Simulation summary

| Crystal | Symmetry | Theory | Formation energy [eV per atom] |
|---|---|---|---|
| orthorhombic Hf<sub>3</sub>NiIr<sub>2</sub>Zn<sub>2</sub>Al | Amm2 | r2SCAN | -0.74 |
| Rb3SnCl6 | P21/c | r2SCAN+rVV10 | -1.85 |
| orthorhombic scandium rhodium arsenide Sc<sub>3</sub>Rh<sub>4</sub>As<sub>4</sub> | Immm | r2SCAN | -1.06 |
| monoclinic PbAs<sub>2</sub>O<sub>4</sub> | P2<sub>1</sub>/c | r2SCAN | -1.34 |